Formula & System & Functional & Remark & Ionization potential [eV] \\
\hline
SnBiSbTe$_{4}$ & free-standing 2D crystal & DFT (PBEsol) & doubtful & 5.12 \\
As$_{2}$S$_{3}$ & free-standing 2D crystal, with the lattice vectors of As$_{2}$Se$_{3}$ & DFT (PBE) & - & 5.74 \\
CdSe & free-standing 2D crystal & rev-vdW-DF2 & - & 5.17 \\
W$_{3}$S$_{4}$Se$_{2}$ & free-standing 2D crystal & HSE06 hybrid DFT & - & 5.84 \\